DFT results

Within rev-vdW-DF2, the band of the Si-O stretch of O bonded to Hf and Si (one mode per cell) at the reacting site after the step Hf-O-H* + GaMe3 → Hf-O-GaMe2* + CH4 (earlier: HfCl4 binds at O-H and loses Cl as HCl, then H2O replaces the grafted group's Cl with OH, releasing HCl (three times)) on SiO$_{2}$(101) (α-cristobalite, 4.9 single silanols/nm²) (slab model with a cell area of 1.6 nm²) (remark: not checked against measurements; the product may have lower forms) is found to have an IR band intensity per simulation cell (electric field along the surface normal) of 220 km/mol.